DFT results

crystal; system; theory; remark; log₁₀ of the equilibrium fractional surface coverage of the undissociated molecule at 250 °C, reactions excluded
methyl-terminated amorphous SiO2 with residual OH (2.8 Si-CH3 and 1.4 OH per nm²), a model of SiOCH; "RuO4 adsorbed on a full inhibitor layer of methanesulfonic acid (bound by MeSO3H + OH* → CH3SO3* + H2O; 0.7 per nm²), A = 1.45 nm², P = 10 Pa"; transition-state theory on HSE06-D3(BJ)//r2SCAN+rVV10; "not checked against measurements; one patch of a glass that a learned potential made; the slab may have a lower form; with estimated vibrations"; -6.2